Simulation summary

| formula | symmetry | method | interband ε2 (0.5 eV) | interband ε2 (0.75 eV) | interband ε2 (1 eV) | interband ε2 (1.25 eV) | interband ε2 (1.5 eV) | interband ε2 (2 eV) |
|---|---|---|---|---|---|---|---|---|
| Zn2PtBaP | I4mm | DFT (r2SCAN) | 13 | 12 | 7.2 | 6.4 | 9.7 | 10 |